Relaxed structures from a DFT study of a P vacancy near the interface of HfO2 on In-terminated InP(001)

They can include metastable forms and reference structures, such as a clean host or a free molecule. Learned potentials proposed many of the starting structures, and made any amorphous part.

A periodic cell (H2Hf40In48O91P39, net moment 1 μB), relaxed in r2SCAN:
220
Lattice="11.8136 0 0 0 11.8136 0 -0.8021 0.7051 27.9106" pbc="T T T"
In 9.177 5.561 0.142
H 9.473 10.471 0.087
O 1.337 1.615 0.219
In 11.672 8.81 0.247
In 5.239 9.315 0.26
In 8.717 0.127 0.64
In 11.532 3.092 0.745
In 2.71 0.15 1.168
P 7.196 4.484 1.456
P 10.008 7.464 1.628
P 4.012 7.566 1.621
P 1.306 4.835 1.669
P 6.903 10.496 1.819
P 4.324 1.907 1.872
P 1.042 10.345 2.002
P 9.998 1.675 2.156
In 5.924 6.315 2.904
In 8.123 8.62 3.12
In 2.712 3.406 3.231
In 11.528 6.085 3.208
In 8.405 3.214 3.348
In 2.662 8.903 3.347
In 5.59 0.191 3.357
In 11.424 11.875 3.479
P 4.345 4.865 4.602
P 9.786 10.265 4.644
P 1.232 1.709 4.681
P 9.912 4.748 4.742
P 7.041 1.666 4.829
P 1.121 7.521 4.796
P 4.147 10.437 4.795
In 11.468 3.164 6.137
In 2.634 0.193 6.213
In 5.548 3.235 6.168
In 2.721 6.097 6.168
In 11.423 9.047 6.182
In 8.565 11.918 6.172
In 8.434 6.232 6.259
In 5.707 8.954 6.263
P 10.042 1.62 7.63
P 4.095 1.727 7.645
P 1.168 4.633 7.601
P 7.021 4.652 7.707
P 4.116 7.571 7.718
P 10.005 7.595 7.717
P 1.108 10.537 7.655
P 7.115 10.502 7.717
In 8.556 3.112 9.091
In 2.593 3.177 9.124
In 11.517 6.087 9.124
In 2.582 9.066 9.147
In 5.583 12.033 9.063
In 5.549 6.094 9.235
In 8.567 9.038 9.235
In 11.484 11.989 9.2
P 4.113 10.574 10.536
P 7.074 1.626 10.575
P 1.144 1.722 10.628
P 10.028 4.596 10.559
P 1.113 7.587 10.65
P 3.99 4.658 10.682
P 7.077 7.551 10.677
P 10.082 10.448 10.725
In 5.52 3.092 11.97
In 5.569 9.107 12.027
In 2.666 12.053 12.017
In -0.268 3.263 12.118
In 8.574 6.014 12.104
In 8.527 11.922 12.074
In 2.5 6.143 12.231
In -0.34 8.922 12.322
P 9.995 1.701 13.428
P 6.982 4.524 13.437
P 4.091 7.724 13.545
P 1.311 10.55 13.513
P 4.145 1.651 13.594
P 7.019 10.505 13.586
P 9.979 7.334 13.738
P 0.936 4.782 13.777
In 2.816 3.443 14.747
In 11.354 11.882 14.697
In 8.308 2.91 14.848
In 5.612 6.141 14.789
In 8.395 8.893 14.996
In 2.959 9.395 15.098
In 5.752 12.124 15.094
O 10.175 10.2 15.167
O 3.981 5.078 15.592
In 11.01 6.011 15.786
O 7.229 1.496 15.932
O 9.489 4.325 15.883
O 7.086 7.179 15.878
O 4.468 10.626 16.033
H 2.118 8.94 16.524
O -0.399 7.947 16.725
O 2.506 3.087 16.8
O -0.191 11.831 16.759
Hf 10.71 9.869 17.048
O 0.955 5.656 17.132
O 8.616 9.048 17.152
Hf 3.135 5.122 17.435
O 5.061 1.164 17.588
O 6.996 3.629 17.691
Hf 8.927 4.093 17.786
O 2.998 7.126 17.846
O 6.817 11.247 17.784
O 9.108 2.051 17.912
O 10.256 5.767 17.914
Hf 7.189 7.405 17.866
O -0.049 2.829 17.957
Hf 4.837 10.866 17.968
Hf 7.104 1.526 18.149
Hf 3.393 2.024 18.236
Hf 0.977 7.558 18.225
O 4.397 3.859 18.346
O 5.825 8.812 18.27
O 0.586 9.553 18.341
O 9.751 11.135 18.319
Hf 10.926 1.085 18.384
O 5.465 6.313 18.351
O 2.93 11.791 18.422
Hf 0.072 4.559 18.8
O 7.843 5.609 18.936
Hf 8.104 10.183 19.028
O 2.046 4.855 19.208
Hf 5.985 4.568 19.444
Hf 4.249 7.67 19.421
O 8.502 7.986 19.397
O 3.982 9.779 19.537
O 9.926 4.159 19.604
O 0.451 11.904 19.616
Hf 1.868 10.443 19.677
O 6.297 2.589 19.839
O -0.213 6.857 19.875
O 2.141 8.187 19.947
O 7.725 12.274 19.896
Hf 9.517 6.336 20.012
O 3.087 2.479 20.154
O 10.395 1.497 20.512
O 4.157 5.624 20.501
O 6.797 9.819 20.626
O 9.496 10.133 20.609
O 5.004 12.11 20.658
O 0.314 4.06 20.785
Hf 2.32 4.301 21.165
O 0.541 9.896 21.343
Hf 10.952 11.475 21.255
Hf 6.767 1.404 21.406
O 4.851 8.005 21.382
Hf 4.972 10.221 21.436
Hf 10.242 3.294 21.47
O 6.496 4.994 21.48
O 2.832 11.091 21.494
O 9.305 5.225 21.73
Hf 0.988 7.793 21.714
Hf 3.387 1.26 21.761
O 8.241 2.743 22.04
Hf 8.207 9.897 22.125
O 1.977 2.676 22.314
Hf 5.017 6.134 22.329
O 1.828 5.98 22.356
O 5.015 2.1 22.528
O 8.208 7.975 22.502
O 6.713 11.406 22.608
O 0.43 12.264 22.618
O 9.672 11.212 22.842
O -0.474 7.716 22.934
O 2.297 8.753 22.977
O 3.925 4.527 23.065
O -0.603 3.393 23.246
Hf 7.863 4.613 23.162
Hf 1.625 10.683 23.262
O 4.62 10.188 23.422
O 2.733 0.749 23.749
Hf 0.764 2.062 23.911
O 6.522 6.061 23.851
O 4.032 6.798 24.124
O 9.092 5.945 24.312
O 8.037 9.846 24.269
O -0.06 10.015 24.301
Hf 4.623 2.999 24.41
O 6.57 3.269 24.351
Hf 2.228 5.666 24.399
Hf 8.046 7.745 24.488
O 8.976 3.432 24.569
Hf 6.245 10.889 24.617
O 10.833 0.906 24.748
O 2.195 3.587 24.68
O 0.191 5.895 24.79
O 5.992 8.47 24.776
Hf 3.733 8.801 24.786
Hf 9.879 10.797 24.814
O 5.215 0.903 24.929
Hf -0.118 8.035 24.905
O 2.452 10.364 25.121
Hf 10.443 4.658 25.158
O 1.96 7.603 25.275
O 7.961 12.044 25.253
O 9.795 8.569 25.393
Hf 7.849 2.149 25.626
Hf 5.496 6.543 25.712
Hf 3.393 12.088 25.77
O 1.431 1.218 25.897
O -0.063 3.22 25.85
O 4.97 4.612 25.953
O 4.825 10.437 26.107
O 3.719 2.381 26.396
O 7.352 6.864 26.379
Hf -0.609 1.189 26.639
O 4.169 7.758 26.642
Hf 1.853 3.27 26.669
O 2.227 5.226 26.684
O 10.668 11.066 26.766
O 9.429 2.035 26.973
O 9.833 5.022 27.114
O 0.199 8.195 27.069
O 6.738 2.219 27.315
In 2.014 7.173 27.494
O 3.1 11.62 27.742
In 5.128 3.456 27.807

A periodic cell (H2Hf40In48O91P39, charge +1), relaxed in r2SCAN:
220
Lattice="11.8136 0 0 0 11.8136 0 -0.8021 0.7051 27.9106" pbc="T T T"
H 9.445 10.466 0.044
In 9.179 5.656 0.149
O 1.334 1.58 0.237
In 5.264 9.172 0.168
In 11.575 8.818 0.259
In 11.429 3.026 0.637
In 8.658 0.081 0.655
In 2.721 0.088 1.116
P 7.192 4.45 1.468
P 1.225 4.765 1.618
P 3.914 7.555 1.618
P 9.913 7.517 1.741
P 4.289 1.895 1.835
P 6.867 10.406 1.81
P 1.027 10.324 1.984
P 9.955 1.643 2.146
In 5.344 5.75 2.643
In 2.567 3.286 3.192
In 11.524 6.083 3.169
In 5.558 0.172 3.29
In 11.455 0.088 3.445
In 8.388 3.161 3.376
In 2.614 8.914 3.385
In 8.179 8.863 3.424
P 1.23 1.66 4.709
P 4.182 4.684 4.652
P 9.976 4.668 4.7
P 9.895 10.364 4.731
P 7.029 1.597 4.814
P 1.105 7.482 4.798
P 4.138 10.446 4.758
In 5.882 8.915 5.959
In 2.669 0.159 6.227
In 5.566 3.145 6.175
In 11.51 3.134 6.166
In 2.71 6.118 6.212
In 11.473 9.031 6.214
In 8.582 11.944 6.242
In 8.663 6.019 6.369
P 1.185 4.624 7.623
P 4.249 7.615 7.581
P 10.072 1.629 7.667
P 4.104 1.695 7.669
P 7.025 4.616 7.689
P 10.038 7.592 7.742
P 7.101 10.444 7.655
P 1.147 10.519 7.672
In 5.613 11.979 9.048
In 8.573 3.102 9.127
In 2.617 3.168 9.145
In 2.68 9.038 9.096
In -0.259 6.08 9.165
In 5.564 6.12 9.191
In 8.55 9.039 9.228
In 11.514 11.969 9.22
P 4.142 10.554 10.539
P 7.085 1.597 10.563
P 1.164 1.712 10.635
P 10.044 4.596 10.573
P 1.179 7.595 10.626
P 4.029 4.67 10.655
P 7.091 7.536 10.67
P 10.091 10.429 10.712
In 5.544 3.091 11.955
In 5.593 9.093 12.036
In 2.691 12.041 12.016
In -0.245 3.257 12.128
In 8.589 6.013 12.116
In 8.553 11.915 12.076
In 2.533 6.137 12.227
In -0.304 8.916 12.305
P 10.011 1.699 13.431
P 6.997 4.519 13.437
P 1.327 10.547 13.508
P 4.167 1.655 13.58
P 4.112 7.718 13.551
P 7.042 10.499 13.582
P 10.005 7.338 13.732
P 0.963 4.786 13.768
In 2.839 3.444 14.746
In 11.374 11.88 14.698
In 5.63 6.135 14.799
In 8.329 2.914 14.855
In 8.416 8.892 14.997
In 2.974 9.393 15.098
In 5.772 12.124 15.079
O 10.192 10.201 15.167
O 3.993 5.083 15.599
In 11.013 6.022 15.795
O 7.232 1.506 15.93
O 9.499 4.339 15.891
O 7.104 7.177 15.883
O 4.476 10.642 16.02
H 2.133 8.962 16.53
O -0.396 7.956 16.733
O 2.509 3.096 16.798
O -0.186 11.844 16.761
O 0.949 5.663 17.135
Hf 10.716 9.881 17.052
O 8.62 9.061 17.152
Hf 3.126 5.131 17.433
O 5.059 1.179 17.595
O 6.992 3.648 17.689
Hf 8.922 4.112 17.793
O 6.816 11.262 17.778
O 9.109 2.071 17.91
O 10.255 5.784 17.931
O 2.994 7.136 17.852
Hf 7.189 7.419 17.871
O -0.037 2.839 17.968
Hf 4.836 10.88 17.957
Hf 7.102 1.544 18.143
Hf 3.389 2.035 18.24
Hf 0.974 7.566 18.237
O 5.822 8.827 18.263
O 0.588 9.562 18.346
O 9.749 11.152 18.313
Hf 10.925 1.1 18.382
O 4.388 3.877 18.356
O 5.464 6.331 18.364
O 2.928 11.802 18.421
Hf 0.067 4.568 18.808
O 7.839 5.623 18.948
Hf 8.104 10.201 19.017
O 2.039 4.881 19.215
Hf 5.978 4.586 19.45
Hf 4.245 7.686 19.424
O 8.5 8.002 19.398
O 3.983 9.795 19.535
O 9.923 4.169 19.613
O 0.447 11.915 19.617
Hf 1.868 10.459 19.677
O 6.296 2.609 19.838
O -0.214 6.877 19.893
O 7.723 12.293 19.89
Hf 9.513 6.353 20.018
O 2.142 8.201 19.958
O 3.074 2.494 20.159
O 10.395 1.516 20.518
O 4.151 5.634 20.519
O 6.795 9.837 20.619
O 9.498 10.153 20.604
O 4.999 12.135 20.663
O 0.312 4.075 20.797
Hf 2.318 4.322 21.169
Hf 10.952 11.494 21.254
Hf 6.77 1.426 21.398
O 4.844 8.021 21.389
O 0.543 9.912 21.356
Hf 4.971 10.242 21.425
Hf 10.243 3.312 21.479
O 6.488 5.017 21.494
O 2.83 11.107 21.495
O 9.303 5.24 21.739
Hf 0.98 7.807 21.718
Hf 3.389 1.279 21.763
O 8.237 2.764 22.046
Hf 8.206 9.915 22.112
O 1.985 2.701 22.329
Hf 5.01 6.156 22.342
O 1.825 5.997 22.373
O 5.016 2.129 22.531
O 8.206 7.993 22.494
O 6.717 11.431 22.595
O 0.431 12.289 22.619
O 9.67 11.231 22.839
O -0.483 7.732 22.944
O 2.285 8.76 23.003
O 3.923 4.551 23.094
Hf 7.856 4.63 23.161
O -0.597 3.425 23.268
Hf 1.624 10.703 23.26
O 4.616 10.214 23.411
O 2.732 0.765 23.754
Hf 0.768 2.081 23.911
O 6.513 6.073 23.87
O 4.016 6.816 24.159
O 9.081 5.968 24.314
O 8.027 9.871 24.26
O -0.063 10.044 24.309
Hf 4.628 3.017 24.408
O 6.573 3.284 24.38
Hf 2.219 5.683 24.415
Hf 8.032 7.768 24.474
O 8.98 3.448 24.565
Hf 6.249 10.929 24.593
O 2.174 3.608 24.704
O 5.984 8.475 24.747
O 10.831 0.933 24.751
O 0.189 5.925 24.808
Hf 3.735 8.83 24.774
Hf 9.866 10.818 24.806
O 5.214 0.927 24.922
Hf -0.127 8.068 24.903
Hf 10.438 4.686 25.145
O 2.452 10.384 25.122
O 1.952 7.629 25.334
O 7.972 12.079 25.25
O 9.782 8.6 25.382
Hf 7.868 2.178 25.644
Hf 5.491 6.576 25.726
Hf 3.403 12.098 25.768
O 1.428 1.234 25.907
O -0.083 3.264 25.911
O 4.976 4.639 25.985
O 4.846 10.46 26.07
O 3.712 2.387 26.397
O 7.339 6.92 26.397
Hf -0.601 1.185 26.638
Hf 1.839 3.281 26.693
O 2.239 5.237 26.709
O 4.213 7.855 26.682
O 10.648 11.075 26.77
O 9.458 2.086 27.001
O 9.761 5.067 27.1
O 0.097 8.182 27.096
O 6.741 2.215 27.333
In 1.891 7.154 27.51
O 3.138 11.544 27.734
In 5.113 3.437 27.786

A periodic cell (H2Hf40In48O91P39, charge +1), relaxed in r2SCAN:
220
Lattice="11.8136 0 0 0 11.8136 0 -0.8021 0.7051 27.9106" pbc="T T T"
In 9.194 5.631 0.139
O 1.364 1.564 0.236
In 11.652 8.788 0.243
In 5.304 9.18 0.197
In 11.424 2.986 0.635
In 8.58 11.805 0.694
In 2.747 0.083 1.125
P 7.203 4.432 1.46
P 1.261 4.713 1.587
P 3.936 7.547 1.624
P 10 7.479 1.685
P 4.337 1.852 1.871
P 1.044 10.321 1.981
P 6.912 10.251 1.964
P 9.931 1.581 2.116
In 5.361 5.735 2.644
In 11.551 6.006 3.143
In 2.584 3.257 3.189
In 5.624 0.141 3.329
In 8.43 3.155 3.368
In 2.587 8.868 3.378
In 11.447 11.883 3.443
In 8.341 8.618 3.489
P 4.17 4.691 4.65
P 1.179 1.69 4.701
P 9.964 4.692 4.695
P 9.896 10.35 4.738
P 4.04 10.503 4.747
P 7.024 1.637 4.828
P 1.054 7.485 4.793
In 8.45 6.415 5.887
In 2.595 0.238 6.246
In 5.583 3.213 6.208
In 11.451 3.169 6.158
In 2.641 6.098 6.172
In 8.575 11.963 6.198
In 11.455 9.049 6.266
In 5.373 9.269 6.475
P 7.092 4.792 7.532
P 1.15 4.622 7.626
P 10.035 1.645 7.661
P 4.098 1.735 7.665
P 4.066 7.547 7.732
P 9.957 7.556 7.654
P 7.122 10.523 7.733
P 1.126 10.555 7.7
In 8.534 3.217 9.024
In 5.591 0.253 9.108
In 2.598 3.189 9.148
In 11.475 6.099 9.108
In 5.607 6.086 9.186
In 8.577 8.997 9.224
In 2.562 9.07 9.209
In 11.474 12.003 9.23
P 7.095 1.694 10.545
P 4.122 10.582 10.55
P 1.146 1.732 10.638
P 10.014 4.613 10.561
P 4.02 4.686 10.651
P 1.08 7.58 10.651
P 7.072 7.552 10.674
P 10.065 10.444 10.712
In 5.524 3.116 11.97
In 5.579 9.114 12.039
In 2.667 12.063 12.03
In -0.272 3.278 12.118
In 8.571 6.026 12.116
In 8.528 11.953 12.052
In 2.509 6.151 12.218
In -0.351 8.934 12.335
P 9.995 1.714 13.423
P 6.983 4.539 13.447
P 4.09 7.733 13.539
P 1.307 10.559 13.514
P 4.153 1.669 13.586
P 7.03 10.529 13.573
P 9.975 7.346 13.746
P 0.944 4.796 13.765
In 2.818 3.454 14.746
In 11.353 11.897 14.699
In 5.612 6.157 14.795
In 8.314 2.925 14.853
In 8.396 8.915 14.999
In 2.962 9.404 15.096
In 5.757 12.138 15.089
O 10.182 10.21 15.167
O 3.982 5.09 15.59
In 11.014 6.023 15.793
O 7.237 1.505 15.929
O 9.499 4.338 15.888
O 7.085 7.2 15.878
O 4.476 10.635 16.022
H 2.13 8.951 16.528
O -0.389 7.956 16.726
O 2.514 3.093 16.798
O -0.183 11.843 16.758
Hf 10.721 9.879 17.048
O 0.96 5.663 17.134
O 8.624 9.059 17.153
Hf 3.139 5.128 17.433
O 5.068 1.171 17.581
O 7.006 3.64 17.689
Hf 8.937 4.102 17.792
O 6.825 11.254 17.78
O 9.116 2.06 17.911
O 10.265 5.777 17.925
O 3.006 7.132 17.85
Hf 7.199 7.414 17.868
O -0.041 2.839 17.96
Hf 4.845 10.871 17.958
Hf 7.112 1.535 18.143
Hf 3.402 2.031 18.235
Hf 0.986 7.567 18.227
O 4.405 3.868 18.344
O 5.833 8.819 18.269
O 0.596 9.561 18.343
O 9.762 11.143 18.319
Hf 10.934 1.095 18.385
O 5.476 6.322 18.358
O 2.941 11.797 18.422
Hf 0.08 4.567 18.804
O 7.852 5.616 18.943
Hf 8.114 10.194 19.023
O 2.054 4.861 19.209
Hf 5.993 4.575 19.444
Hf 4.26 7.678 19.422
O 8.513 7.995 19.397
O 3.995 9.787 19.536
O 9.936 4.166 19.612
O 0.46 11.911 19.618
Hf 1.88 10.454 19.676
O 6.304 2.597 19.835
O -0.199 6.866 19.883
O 2.153 8.197 19.95
O 7.736 12.282 19.89
Hf 9.526 6.345 20.016
O 3.098 2.484 20.157
O 10.406 1.506 20.519
O 4.167 5.621 20.511
O 6.808 9.825 20.625
O 9.506 10.144 20.609
O 5.015 12.122 20.663
O 0.327 4.065 20.791
Hf 2.334 4.304 21.162
Hf 10.965 11.482 21.254
Hf 6.785 1.416 21.399
O 4.858 8.007 21.387
O 0.557 9.903 21.353
Hf 4.985 10.23 21.426
Hf 10.259 3.303 21.477
O 6.505 5.002 21.489
O 2.844 11.1 21.496
O 9.319 5.233 21.74
Hf 1.005 7.798 21.709
Hf 3.405 1.267 21.764
O 8.251 2.756 22.038
Hf 8.219 9.904 22.121
O 1.995 2.684 22.322
Hf 5.027 6.137 22.336
O 1.844 5.986 22.359
O 5.034 2.114 22.534
O 8.214 7.982 22.503
O 6.736 11.423 22.596
O 0.443 12.272 22.62
O 9.692 11.204 22.846
O -0.462 7.723 22.931
O 2.318 8.757 22.983
O 3.937 4.532 23.085
Hf 7.873 4.613 23.161
O -0.578 3.405 23.262
Hf 1.638 10.69 23.263
O 4.644 10.206 23.416
O 2.743 0.749 23.756
Hf 0.786 2.064 23.912
O 6.527 6.049 23.869
O 4.035 6.791 24.15
O 9.098 5.954 24.318
O 8.035 9.857 24.278
O -0.042 10.026 24.321
Hf 4.649 3 24.415
O 6.595 3.263 24.392
Hf 2.237 5.659 24.396
Hf 8.043 7.751 24.48
O 8.999 3.432 24.555
Hf 6.266 10.935 24.598
O 2.204 3.582 24.698
O 5.986 8.444 24.75
O 10.858 0.906 24.757
O 0.205 5.9 24.795
Hf 3.76 8.809 24.759
Hf 9.883 10.8 24.814
O 5.215 0.915 24.924
Hf -0.113 8.041 24.891
Hf 10.454 4.666 25.145
O 2.481 10.364 25.123
O 7.995 12.097 25.203
O 1.971 7.609 25.288
O 9.801 8.579 25.385
Hf 7.902 2.173 25.667
Hf 5.501 6.549 25.722
Hf 3.416 12.08 25.777
O 1.45 1.211 25.915
O -0.052 3.242 25.893
O 4.998 4.612 25.985
O 4.88 10.447 26.09
O 3.725 2.372 26.413
O 7.346 6.901 26.395
Hf -0.577 1.168 26.643
Hf 1.856 3.273 26.688
O 2.27 5.227 26.685
O 4.2 7.818 26.678
O 10.633 11.067 26.793
O 9.504 2.109 26.993
O 9.777 5.045 27.095
O 0.168 8.169 27.073
O 6.744 2.166 27.349
In 1.978 7.16 27.466
H 8.458 11.176 27.738
In 5.13 3.41 27.794
O 3.173 11.535 27.752

A periodic cell (H2Hf40In48O91P39, charge -1), relaxed in r2SCAN:
220
Lattice="11.8136 0 0 0 11.8136 0 -0.8021 0.7051 27.9106" pbc="T T T"
O 1.345 1.622 0.23
In 9.078 5.58 0.236
In 11.652 8.795 0.229
In 5.298 9.256 0.299
In 8.53 0.018 0.735
In 11.432 3.035 0.709
In 2.731 0.13 1.157
P 7.05 4.663 1.61
P 1.293 4.758 1.581
P 3.919 7.58 1.63
P 10.026 7.481 1.651
P 4.348 1.877 1.874
P 0.964 10.405 1.939
P 9.89 1.628 2.121
P 6.961 10.245 2.06
In 11.574 6.04 3.145
In 2.644 3.328 3.185
In 8.345 3.232 3.316
In 2.538 8.953 3.296
In 5.606 0.146 3.366
In 5.469 6.499 3.43
In 11.441 0.16 3.467
In 8.527 8.597 3.562
P 1.216 1.73 4.678
P 4.123 4.692 4.71
P 10.001 4.651 4.654
P 3.995 10.515 4.721
P 7.026 1.662 4.832
P 1.09 7.51 4.785
P 9.963 10.422 4.766
In 8.618 6.48 5.812
In 5.464 8.7 5.824
In 11.435 3.123 6.141
In 2.616 0.242 6.218
In 5.581 3.24 6.215
In 2.593 6.048 6.23
In 8.501 11.906 6.222
In 11.504 9.071 6.259
P 7.142 4.833 7.484
P 6.959 10.288 7.473
P 9.995 1.614 7.651
P 4.114 1.72 7.662
P 1.089 4.576 7.655
P 4.062 7.551 7.674
P 10.022 7.574 7.673
P 1.153 10.579 7.708
In 8.512 3.215 8.99
In 5.602 11.91 8.951
In 2.599 3.162 9.133
In 5.593 6.09 9.107
In 11.471 6.085 9.134
In 8.501 9.02 9.099
In 2.606 9.055 9.151
In 11.455 11.994 9.21
P 7.062 1.613 10.447
P 4.131 10.563 10.537
P 1.134 1.716 10.636
P 9.994 4.59 10.566
P 4.029 4.674 10.623
P 7.07 7.541 10.627
P 1.109 7.576 10.638
P 10.024 10.412 10.656
In 5.523 3.06 11.898
In 5.586 9.087 12.004
In 8.514 11.942 11.995
In 2.668 12.043 12.004
In -0.281 3.263 12.111
In 8.549 6.021 12.088
In 2.521 6.135 12.195
In 11.447 8.915 12.276
P 9.98 1.686 13.406
P 6.967 4.498 13.405
P 4.102 7.717 13.532
P 1.297 10.536 13.491
P 7.036 10.508 13.55
P 4.153 1.654 13.57
P 9.966 7.331 13.728
P 0.951 4.782 13.76
In 2.829 3.444 14.743
In 11.346 11.874 14.682
In 8.301 2.903 14.834
In 5.621 6.128 14.771
In 8.396 8.899 14.988
In 2.965 9.395 15.076
In 5.766 12.115 15.056
O 10.174 10.197 15.171
O 3.992 5.078 15.595
In 11.018 6.014 15.776
O 7.218 1.494 15.931
O 9.487 4.313 15.871
O 7.083 7.172 15.876
O 4.475 10.636 16.021
H 2.141 8.945 16.517
O -0.388 7.951 16.724
O -0.196 11.834 16.749
O 2.523 3.09 16.801
Hf 10.714 9.87 17.049
O 0.968 5.661 17.129
O 8.616 9.047 17.15
Hf 3.149 5.126 17.438
O 5.066 1.167 17.617
O 7.001 3.63 17.695
Hf 8.932 4.091 17.777
O 6.823 11.248 17.792
O 9.113 2.05 17.91
O 10.264 5.761 17.894
O 3.01 7.13 17.855
Hf 7.196 7.409 17.863
O -0.037 2.826 17.958
Hf 4.841 10.871 17.959
Hf 7.106 1.528 18.157
Hf 0.988 7.564 18.224
Hf 3.396 2.029 18.25
O 5.831 8.816 18.271
O 0.599 9.559 18.34
O 9.757 11.131 18.325
Hf 10.93 1.085 18.383
O 4.407 3.865 18.356
O 5.473 6.321 18.366
O 2.934 11.795 18.421
Hf 0.082 4.561 18.792
O 7.852 5.613 18.931
Hf 8.108 10.185 19.04
O 2.056 4.851 19.205
Hf 4.259 7.68 19.434
O 8.51 7.989 19.397
Hf 5.993 4.577 19.458
O 3.995 9.791 19.542
O 9.935 4.166 19.595
O 0.458 11.908 19.615
Hf 1.878 10.451 19.685
O 6.308 2.6 19.85
O -0.204 6.856 19.86
O 7.726 12.282 19.904
Hf 9.529 6.334 20.005
O 2.152 8.195 19.951
O 3.096 2.481 20.168
O 10.401 1.5 20.51
O 4.165 5.625 20.518
O 6.802 9.823 20.636
O 9.497 10.142 20.621
O 5.01 12.127 20.682
O 0.321 4.072 20.78
Hf 2.323 4.309 21.17
O 0.554 9.905 21.346
Hf 10.965 11.482 21.263
Hf 6.774 1.421 21.421
O 4.851 8.012 21.395
Hf 10.247 3.297 21.471
O 6.506 5.008 21.492
Hf 4.981 10.237 21.451
O 2.842 11.103 21.505
O 9.315 5.24 21.727
Hf 1.015 7.806 21.727
Hf 3.401 1.275 21.79
O 8.249 2.76 22.047
Hf 8.21 9.917 22.143
O 1.989 2.692 22.324
O 1.842 5.987 22.363
Hf 5.024 6.138 22.353
O 8.204 8.001 22.53
O 5.032 2.117 22.553
O 6.719 11.421 22.608
O 0.443 12.272 22.62
O 9.685 11.221 22.848
O -0.459 7.73 22.932
O 2.312 8.771 22.989
O 3.944 4.537 23.1
O -0.591 3.367 23.221
Hf 7.881 4.628 23.18
Hf 1.64 10.702 23.284
O 4.642 10.205 23.441
O 2.733 0.755 23.768
Hf 0.771 2.079 23.925
O 6.529 6.061 23.871
O 4.035 6.806 24.15
O 9.101 5.968 24.321
O 8.032 9.877 24.3
O -0.045 10.036 24.323
O 6.599 3.28 24.392
Hf 2.232 5.67 24.423
Hf 4.65 3.018 24.456
Hf 8.045 7.766 24.513
O 9.002 3.459 24.579
Hf 6.256 10.942 24.633
O 2.206 3.585 24.694
O 10.872 0.907 24.767
O 0.185 5.904 24.812
O 5.994 8.459 24.78
Hf 3.753 8.814 24.806
Hf 9.883 10.82 24.825
O 5.21 0.923 24.942
Hf -0.111 8.046 24.906
O 2.479 10.379 25.143
Hf 10.424 4.695 25.235
O 7.981 12.133 25.183
O 1.966 7.616 25.285
O 9.802 8.595 25.387
Hf 7.889 2.196 25.696
Hf 5.502 6.562 25.742
O -0.045 3.241 25.847
Hf 3.413 12.1 25.814
O 1.451 1.217 25.945
O 5.004 4.623 25.992
O 4.874 10.456 26.136
O 3.73 2.401 26.417
O 7.355 6.885 26.407
Hf -0.589 1.194 26.663
Hf 1.864 3.279 26.691
O 2.263 5.242 26.657
O 4.185 7.797 26.667
O 10.594 11.091 26.793
O 9.504 2.142 26.979
O 9.757 5.069 27.142
O 0.184 8.197 27.052
O 6.726 2.235 27.37
In 1.985 7.163 27.512
H 8.345 11.265 27.649
O 3.183 11.6 27.783
In 5.153 3.532 27.879
